Calculated properties

r2SCAN+rVV10 run on triclinic C₉H₁₂OS₅ (space group P1̄) finished: bandgap pressure coefficient α_P = -164 meV/GPa, calculated volumetric deformation potential of the energy gap = 1.93 eV, calculated direct-gap volume deformation potential a_V = 1.41 eV, bulk modulus under hydrostatic loading = 11.8 GPa
r²SCAN run on orthorhombic BaPt₂In₅ (space group Immm) finished: cell volume per atom = 24.5 Å³/atom
r2SCAN+rVV10 run on triclinic C₁₈H₁₅NO₃ (space group P1̄) finished: calculated energy gap = 3.15 eV
r2SCAN+rVV10 run on Rb2Ga2Sb2Se (space group C2/m) finished: electric field gradient V_zz at Se = 34.4 ×10²¹ V/m², quadrupole asymmetry parameter for selenium = 0.14
r2SCAN+U+rVV10 run on monoclinic Li₃MoBr₈ (space group P2) finished: μ_Mo = 1.58 μ_B
r2SCAN+rVV10 run on triclinic C₂₁H₁₄N₄ (space group P1̄) finished: first-neighbor distance r(C–H) = 1.08 angstrom, first-neighbor distance r(C–N) = 1.15 angstrom, shortest C–C distance = 1.33 angstrom
r²SCAN run on tetragonal Na₂La₂Ti₃O₁₀ (space group I4/mmm) finished: in-plane (ab) electron effective mass = 0.44 m_e
HSE06 run on monoclinic CmSiS₃ (space group P2₁/c) finished: calculated min. direct gap = 3.23 eV, calculated band gap including spin-orbit coupling = 2.81 eV
r2SCAN+rVV10 run on monoclinic CsRb₂LaBr₆ (space group P2₁/c) finished: occupied La 4f band center relative to the valence band maximum = -0.46 eV, Br 4p electron count per atom (filled states) = 5.6, occupied Br 4p band center relative to the valence band maximum = -0.76 eV
r²SCAN run on orthorhombic Ra₂SrF₆ (space group Immm) finished: hole effective mass along b = 6.8 m_e, hole effective mass along the a axis = 8.2 m_e, hole mass parallel to the c-axis = 28 m_e
HSE06 run on hexagonal Ca₃AuIn₃Si₂ (space group P6̄2m) finished: calculated band gap including spin-orbit coupling = 0.00 eV
r2SCAN+rVV10 run on orthorhombic Y₃ZrSb₄ (space group Cmmm) finished: heat of formation = -1.23 eV/atom